Calculated properties

PET-OMAD-S (machine-learned potential) gives tetragonal PtTe3 (P4/mmm) an isotropic shear modulus μ (Hill approximation) of 24.64 GPa, a Young's modulus (Voigt–Reuss–Hill average) of 67.57 GPa, an elastic stiffness coefficient c11 of 117.8 GPa, an elastic stiffness coefficient c12 of 104.3 GPa, an elastic stiffness coefficient c13 of 36.19 GPa and an elastic stiffness coefficient c33 of 200.1 GPa.
vdW-DF2 gives cubic TiCoCuSn (F-43m) an isotropic shear modulus μ (Hill approximation) of 17.81 GPa, a Young's modulus (Voigt–Reuss–Hill average) of 50.91 GPa, an elastic stiffness coefficient c11 of 127.0 GPa, an elastic stiffness coefficient c12 of 115.7 GPa, an elastic stiffness coefficient c44 of 36.59 GPa and a Poisson's ratio (Voigt–Reuss–Hill average) of 0.429.
GFN1-xTB (tight binding) gives tetragonal Al5P4As (I-4m2) an isotropic shear modulus μ (Hill approximation) of 36.15 GPa, a Young's modulus (Voigt–Reuss–Hill average) of 92.35 GPa, an elastic stiffness coefficient c11 of 125.2 GPa, an elastic stiffness coefficient c12 of 28.80 GPa, an elastic stiffness coefficient c13 of 53.38 GPa and an elastic stiffness coefficient c33 of 100.7 GPa.
PET-OMAD-S (machine-learned potential) gives monoclinic ScIn4GaN6 (C2/m) an isotropic shear modulus μ (Hill approximation) of 94.38 GPa, a Young's modulus (Voigt–Reuss–Hill average) of 240.1 GPa, a Poisson's ratio (Voigt–Reuss–Hill average) of 0.272, a longitudinal sound velocity v_l (polycrystalline) of 6.260 km/s, a polycrystalline transverse sound velocity of 3.505 km/s and an elastic-constant Debye temperature T_D of 509.4 K.
PBEsol predicts that orthorhombic Ga2Al3P3Bi2 (Imm2) has an isotropic shear modulus μ (Hill approximation) of 34.94 GPa, a Young's modulus (Voigt–Reuss–Hill average) of 88.56 GPa, a Poisson's ratio (Voigt–Reuss–Hill average) of 0.268, a longitudinal sound velocity v_l (polycrystalline) of 4.686 km/s, a polycrystalline transverse sound velocity of 2.640 km/s and an elastic-constant Debye temperature T_D of 302.2 K.
PET-MAD-S 1.6 (machine-learned potential) gives TiNb2Mo3 (Amm2) an isotropic shear modulus μ (Hill approximation) of 51.97 GPa, a Young's modulus (Voigt–Reuss–Hill average) of 140.0 GPa, a Poisson's ratio (Voigt–Reuss–Hill average) of 0.347, a longitudinal sound velocity v_l (polycrystalline) of 5.057 km/s, a polycrystalline transverse sound velocity of 2.446 km/s and an elastic-constant Debye temperature T_D of 320.7 K.
PET-MAD-S 1.6 (machine-learned potential) predicts that rhombohedral Zr3Ge3N8 (R-3m) has an isotropic shear modulus μ (Hill approximation) of 79.60 GPa, a Young's modulus (Voigt–Reuss–Hill average) of 212.2 GPa, an elastic stiffness coefficient c11 of 323.6 GPa, an elastic stiffness coefficient c12 of 161.3 GPa, an elastic stiffness coefficient c13 of 135.4 GPa and an elastic stiffness coefficient c33 of 393.8 GPa.
PET-MAD-S 1.6 (machine-learned potential) predicts that orthorhombic Y4AsBi2Sb (Cmmm) has an isotropic shear modulus μ (Hill approximation) of 35.58 GPa, a Young's modulus (Voigt–Reuss–Hill average) of 88.91 GPa, a frequency of the highest optical mode at Γ in the computed cell of 176.7 cm-1, an Y4AsSb3–Y4AsBi3 mixing energy (Cmmm endmembers as reference) of 13.82 meV atom⁻¹, a Poisson's ratio (Voigt–Reuss–Hill average) of 0.249 and a longitudinal sound velocity v_l (polycrystalline) of 3.937 km/s.